First-principles data

Within r2SCAN+rVV10, a surface Mo atom (bonded to 10 Mo, and to F of the adsorbate; 0.1 Å above the adsorbate-free surface's top heavy atom; one of 4 alike) beside intact adsorbed TaF5 on pristine molybdenum (110) substrate (surface coverage 0.89 nm⁻²) (remark: partly dissociated, with a bond stretched by over 18%) is found to have a smallest bond length d(Mo–Mo) of 2.67 Å, a longest Mo–Mo bond of 3.18 Å and a bond length between surface Mo and adsorbate F of 2.24 Å.